First-principles data

crystal, space group, system, theory, remark, result, lab value
NaCl, P63/mmc, P-62m before relaxation, GGA-PBE, -, heat of formation -1.8 eV atom⁻¹, "NaCl (NaCl type, Fm-3m): formation enthalpy = -413 kJ/mol, or -2.14 eV/atom (298 K)"
ordered ScIn0.5Ga0.5S3, Cm, +2% biaxial (001) strain at constant perpendicular cell length, r2SCAN+rVV10, -, conduction-band effective mass 0.81 mₑ, -
W2Mo2S7Se, Cm, -1.2% biaxial strain in the (100) plane, PBE+D3(BJ), -, cell parameter a 25.14 Å; lattice constant b 3.128 Å; cell parameter along the c axis 5.417 Å; density 6.890 g/cm3; mean NN distance 2.405 Å; shortest S nearest-neighbour distance 2.387 Å, -
InGaSb2, P3m1, -, PET-OMat-S+D3(BJ) (machine-learned potential), -, lowest optical-branch frequency at the BZ center (negative for an imaginary mode) 26.45 1/cm, -
Co12ZnAl3, P4/mmm, -, PET-OMat-S (machine-learned potential), -, cell volume per atom 11 Å^3/atom, -
LaPtBi, P-6m2, P = 2 GPa, r²SCAN, -, DOS within ~0.2 eV of EF 0.425 states/eV per atom; avg. Fermi velocity vF 3.845 10⁵ m/s, -
VOF3, P21/c, (010) in-plane biaxial strain of -0.75%, PBE+D3(BJ), doubtful, directional harmonic mean hole mass ⟨1/mh*⟩⁻¹ 6.401 mₑ, -
Y2ReO5, P4/n, -, r2SCAN+D3(BJ), -, directional harmonic mean hole mass ⟨1/mh*⟩⁻¹ 1.766 mₑ, -
TiNiGa, P-62m, -, optB86b-vdW, doubtful: it includes the strain energy of another functional's geometry, heat of formation -0.6 eV atom⁻¹, -
LiZn2, P63/mmc, -, PET-OMat-S (machine-learned potential), -, cell volume per atom 16 Å^3/atom, -
CoHf2O5, Cmcm, -, PBE+U, -, maximum site-projected spin moment 2.730 μB, -
Cr2VTe4, C2/m, -, DFT-LDA, -, theoretical band gap Eg 0.0 eV, -
ordered Sn0.5Ge0.5N, R3m, -, HSE, -, theoretical band gap Eg 1.5 eV, -
Al2NP, P3m1, -, GGA-PBE, -, cell volume per atom 15 Å^3/atom, -
Hg7SeSTe5, Cm, -, PET-OMAD-S (machine-learned potential), -, cell volume per atom 32 Å^3/atom, -
calcite-type ScBO3, -, -, r²SCAN, -, theoretical lowest direct band-gap energy E_dir 4.891 eV, -
ZrVO4, P-3m1, -, DFT-LDA, -, magnetic moment 0.2 μ_B/atom, -
ordered In0.75Al0.25N, C2/m, -, DFT-LDA, -, cell volume per atom 11 Å^3/atom, -
B2 CoAl, -, -, GGA-PBE, -, cell volume per atom 12 Å^3/atom, -
Ge4S2SeTe, Pm, "+2% biaxial strain in the (001) plane, other dimensions held", HSE06@PBE, -, theoretical band gap Eg 1.3 eV, -
ZnGa2S4, -, sheet, r²SCAN, -, ionization energy 5.5 eV, -
NbTi3O8, C222, -, GGA-PBE, -, cell volume per atom 12 Å^3/atom, -
WReO6, P4/mmm, +3% uniaxial strain along [001], GGA-PBEsol, -, DOS within ~0.2 eV of EF 0.173 states/eV per atom; strain-induced change in total energy 21.49 meV per atom; longitudinal stress in uniaxial tension (+) or compression (−) 16.63 GPa, -
MgZn3O4, Pmm2, -, GGA-PBE, -, relative energy vs. I-42m ordering 1.146 meV per atom, -
Ba2ZrTiO6, P4/mmm, -1.5% uniaxial strain along [110], MACE-MPA-0 (machine-learned potential), -, strain-induced change in total energy 2.380 meV per atom; longitudinal stress in uniaxial tension (+) or compression (−) -3.575 GPa, -
Ge2BiSbTe5, R3m, -, r²SCAN, doubtful: it includes the strain energy of another functional's geometry, heat of formation -0.1 eV atom⁻¹, -
anosovite-type Ta3N5, -, (001) in-plane biaxial strain of -3%, RPBE, -, theoretical band gap Eg 1.0 eV, -
Sr3HfSn2O9, Cmmm, -, SevenNet-0 (machine-learned potential), without LO-TO splitting, highest-frequency Γ mode without LO–TO splitting 776 1/cm, -
MoS2, -, sheet, optB86b-vdW, -, EA 4.3 eV, -
MgV2O4, I41/amd, +1% biaxial (001) strain at constant perpendicular cell length, CHGNet 0.3.0 (machine-learned potential), -, strain-induced change in total energy 1.736 meV per atom; mean in-plane stress σ∥ (positive = tensile) 2.069 GPa, -
SnZnO2, P4mm, -, MACE-MPA-0 (machine-learned potential), doubtful: it includes the strain energy of another functional's geometry, heat of formation -1.2 eV atom⁻¹, -
NaH2As3O9, P-1, +1% biaxial (001) strain at constant perpendicular cell length, GGA-PBEsol, -, conduction-band effective mass 0.51 mₑ, -